Computed values

With RPBE at r²SCAN's lattice, we obtain for an oxygen–vacancy defect pair (O_F–V_F) in CaF₂ (Fm3̄m) (q = +1, C2v) a mean O–Ca distance (defect O to 2 Ca neighbours) of 2.286 Å.
With r²SCAN ΔSCF on r²SCAN+rVV10 geometries, we obtain for an I atom (bonded to Hf, and to Zr of the surface; I-Hf 2.95 Å, I-surface Zr 3.06 Å) of intact adsorbed HfI4 on clean monoclinic ZrO₂(1̄11) surface (adsorbed at an areal density of 0.75/nm²) (remark: its lab check passed, but had no case like this) an I 3d5/2 binding energy (referenced to the vacuum level of the adsorbate-free surface, calibrated to one measured line) of 624.32 eV.
Calculations on the reaction Ir(C2H4)2(acac)* → Ir(CH3C(O)CC(CH3)O)(C2H4)2* + H* on Ir(111) precovered with 5.0 C2H5 per nm² (1.61 nm² cell, acac: acetylacetonate) with harmonic transition-state theory on RPBE//rev-vdW-DF2 (remark: the barrier may be far too high, as the top wasn't joined to the reactant; any barrier to entering the layer is left out; no saddle, as the path falls straight to the products; may be too fast, as any rise to the separated fragments isn't counted) yield a log₁₀ of the reaction probability per gas-surface collision at 300 °C, without blocking by the layer of -61.0.
Calculations on Cl elimination from adsorbed SiHCl₃ to adsorbed SiHCl₂ on Si-terminated RhSi(011) (MnP-type, lattice axes b < a < c) carrying 20.2 Rh/nm² (surface cell area 1.58 nm²) with r²SCAN+rVV10//rev-vdW-DF2 (remark: the same calculation in rev-vdW-DF2 missed its lab check on clean surfaces' barriers; the saddle is mainly another motion than the bond's breaking) yield an activation energy of the reverse reaction from the separately adsorbed products of 3.16 eV and an ETS − E(gas-phase reactant) of -0.96 eV.
Calculations on an individual zirconium adatom on the surface of monolayer 1T-ZrS₂ with r²SCAN+rVV10 (remark: may depend on the cell and k-mesh) yield a shortest adatom–S bond length at the saddle point of the hop with the lowest activation energy of 2.39 Å, a transition-state height above the clean surface's topmost atom, for the lowest-barrier hop of 0.93 Å, a Bader charge at the saddle point for the most favorable hop of 1.50 e and an absolute Hirshfeld spin moment of the adatom at the saddle point of the easiest hop of 0.20 μ_B.
With r²SCAN+rVV10, we obtain for CH₄ adsorbed on GaN(0001) with 3/4 ML F (three F per four top Ga atoms) (molecular adsorbate, areal density 0.95 nm⁻²) (remark: not checked against measurements; the slab has an unscreened polarization field; a bond of the surface opens) an adsorbate binding energy Eb (more negative = stronger binding) of -0.30 eV.
Calculations on an O atom (bonded to 2 Ga and 1 Zn; 3.90 Å from the defect) at interstitial H (charge -1; as a hydroxyl; nearest metals Ga at 2.4 Å, Ga at 2.6 Å, Ga at 2.9 Å, Zn at 3.0 Å and Ga at 3.1 Å) in amorphous Ga-Zn oxide (Ga:Zn = 2:1) with DFT (r2SCAN) (remark: such values missed their lab check; a learned potential made the glass; metals trap two of the electrons; the sign means little, as η is near 1) yield an electric quadrupole coupling constant C_Q of the O-17 nucleus of 5.38 MHz and an asymmetry ηQ of the quadrupole coupling tensor of 0.93.
With ωB97M-V/C-PCM//B3LYP-D4, we obtain for aqueous hydrolysis of the B-N bond in the boron nitride cluster model B(NH₂)(OH)-NHB(NH₂)₂ (3 additional explicit water molecules, pure water, associative mechanism) (remark: this method missed its lab check; in ωB97M-V/SMD it lies below a neighboring minimum, so is no barrier from that side) a Gibbs free energy of the first transition state (B-O bond formation) relative to the separated reactants at 25 °C of 77.6 kJ/mol and a TS3 free energy referenced to the free reactants (H transfer, 25 °C) of 42.8 kJ/mol.
Calculations on F migration by the vacancy mechanism in rhombohedral LaAlO3 (R-3c) (path: the lowest for long-range travel, on O's site, paired with a vacancy of O, charge +1) with DFT (r2SCAN) (remark: the pair may not be bound; an unconfirmed saddle; not checked against measurements) yield an Em of 2.91 eV.
Calculations on an O atom (neighbours Zn at 1.98 Å (which has 4 O), Zn at 1.99 Å (4 O), Zn at 2.01 Å (4 O), In at 2.18 Å (3 O); 1.54 Å from the defect) at an O vacancy (charge 0; the missing O was bonded to 1 In, 1 Ga and 2 Zn; nearest metals In at 1.6 Å, Ga at 1.9 Å, Zn at 2.1 Å, Zn at 2.1 Å and Zn at 3.5 Å) in amorphous In-Ga-Zn oxide (In:Ga:Zn = 1:3:6) with DFT (r2SCAN) (remark: not checked against measurements; a learned potential made the glass; with the core hole its sign may differ) yield an initial-state ΔBE(O 1s) vs. the O mean in the defect-free film of 0.30 eV and an initial-state O 1s core-level shift (CLS) from the same atom's binding energy in the pristine structure of 0.55 eV.
Calculations on C on Si's site next to C on Si's site in beta-Si3N4 (P63/m) (net spin 1 μB at charge -1 and 0 μB at charge -2, in a metastable form at charge -1) with HISS (remark: one charge is never the lowest (negative U); such barriers missed their lab check, and real ones can be far lower) yield a Marcus hole-capture barrier, q = -2 of 0.25 eV.
With HSE06 on r²SCAN geometries, we obtain for F-43m InP with [Sn_P] = 1.2×10²¹ cm⁻³ (6.25% of P sites) (neutral dopants in a periodic supercell, lattice constants fixed at the undoped r2SCAN+rVV10 values, without SOC) (remark: not checked against measurements; its carriers are neither clearly free nor bound; the valence band edge is ill-defined) a calculated VBM-referenced mean energy of the in-gap impurity band (IB) of 0.08 eV, a calculated onset of the in-gap impurity band (VBM set to zero) of -0.22 eV, a calculated upper edge of the in-gap impurity band relative to the VBM of 0.46 eV, a fractional occupancy f of the in-gap impurity band of 83 %, an in-gap IB weight on Sn of 25 % and a total projected weight of the in-gap impurity states on Sn's neighbors of 21 %.